Computed values

Crystal, Symmetry, Method, Result
CoBiSe2, "R-3m, no. 166", r²SCAN, first-neighbor distance r(Co–Se) 2.38 Å; first-neighbor distance r(Bi–Se) 2.95 Å
TbNiSb2, P4/nmm, r²SCAN, first-neighbor distance r(Ni–Sb) 2.53 Å; closest Sb–Sb contact distance 3.07 Å; first-neighbor distance r(Tb–Ni) 3.13 Å
RbNaScF5, C2/c, r²SCAN, first-neighbor distance r(Sc–F) 2.01 Å; first-neighbor distance r(Na–F) 2.18 Å; first-neighbor distance r(Rb–F) 2.81 Å
Ru5AuGa6, Immm, r²SCAN, first-neighbor distance r(Ru–Ga) 2.54 Å; first-neighbor distance r(Au–Ga) 2.70 Å
Hf3CS3, "P2_1/m, no. 11", r²SCAN, first-neighbor distance r(Hf–C) 2.27 Å; first-neighbor distance r(Hf–S) 2.49 Å
PdLiKF6, "P312, no. 149", r²SCAN, first-neighbor distance r(Pd–F) 1.92 Å; first-neighbor distance r(Li–F) 2.04 Å; first-neighbor distance r(K–F) 2.63 Å
BPSe4, "P222, no. 16", r2SCAN+rVV10, first-neighbor distance r(B–Se) 2.07 Å; first-neighbor distance r(P–Se) 2.22 Å
C11H9FN2O2, "P-1, no. 2", r2SCAN+rVV10, first-neighbor distance r(H–N) 1.04 Å; first-neighbor distance r(C–H) 1.08 Å; first-neighbor distance r(C–O) 1.23 Å; first-neighbor distance r(C–F) 1.34 Å; closest C–C contact distance 1.35 Å; first-neighbor distance r(C–N) 1.37 Å
Y4NpP5, Immm, r²SCAN, first-neighbor distance r(Y–P) 2.83 Å; first-neighbor distance r(Np–P) 2.85 Å
Ga5CuRu4, "P4/mmm, no. 123", r²SCAN, first-neighbor distance r(Ru–Ga) 2.53 Å; first-neighbor distance r(Cu–Ga) 2.60 Å
Co2RhPt, I4/mmm, r²SCAN, first-neighbor distance r(Co–Pt) 2.62 Å; first-neighbor distance r(Co–Rh) 2.62 Å
C8H8Ag2N6O11Zn, P-1, r2SCAN+rVV10, first-neighbor distance r(O–H) 0.98 Å; first-neighbor distance r(C–O) 1.23 Å; closest N–N contact distance 1.31 Å; first-neighbor distance r(C–N) 1.34 Å; first-neighbor distance r(Zn–O) 2.01 Å; first-neighbor distance r(Ag–N) 2.14 Å
Hg2Ho, "P6/mmm, no. 191", r²SCAN, closest Hg–Hg contact distance 2.80 Å; first-neighbor distance r(Ho–Hg) 3.29 Å
C15H19CuN3O2, "P-1, no. 2", r2SCAN+rVV10, first-neighbor distance r(H–C) 1.08 Å; first-neighbor distance r(N–O) 1.27 Å; first-neighbor distance r(N–C) 1.28 Å; first-neighbor distance r(C–O) 1.31 Å; closest C–C contact distance 1.38 Å; first-neighbor distance r(Cu–O) 1.91 Å
RbLi3N4O12, "R32, no. 155", r²SCAN, first-neighbor distance r(N–O) 1.24 Å; first-neighbor distance r(Li–O) 2.03 Å; first-neighbor distance r(Rb–O) 2.71 Å
Au2NiZnO6, "C2/c, no. 15", r2SCAN+U, first-neighbor distance r(Ni–O) 1.91 Å; first-neighbor distance r(Au–O) 1.92 Å; first-neighbor distance r(Zn–O) 1.94 Å